- RbSn2AsBr2 [P-6m2], +1.5% shear strain between [1-100] and [11-20]: PBE theoretical E$_{gap}$ 0.0 eV